{"formula": "free-standing (001)-cut membrane of rutile-structured GeO2 (P42/mnm) comprising 3 cationic layers", "case": "bare, held to its symmetry", "xc": "r2SCAN+rVV10", "remark": "not checked against measurements; keeps its phase only while its symmetry is held", "average Bader charge per cation in cation layer 1 from each surface, both sides averaged [e]": 2.34, "average Bader charge per cation in cation layer 2 from each surface, both sides averaged [e]": 2.46}
{"formula": "free-standing (111) slab of polar orthorhombic (Pca21) ZrO2 with 6 cation layers", "case": "polar axis c, 1×2 cell, with 2 × (OH⁻ added on the positive face and H⁺ added on the negative face) per 92 Å² cell", "xc": "r2SCAN+rVV10", "remark": "not checked against measurements", "average cation Bader charge in cation layer 1 (counted from the positive polar surface) [e]": 2.66, "average cation Bader charge in cation layer 2 (counted from the positive polar surface) [e]": 2.68, "average cation Bader charge in cation layer 3 (counted from the positive polar surface) [e]": 2.68, "average cation Bader charge in cation layer 4 (counted from the positive polar surface) [e]": 2.68, "average cation Bader charge in cation layer 5 (counted from the positive polar surface) [e]": 2.68, "average cation Bader charge in cation layer 6 (counted from the positive polar surface) [e]": 2.65}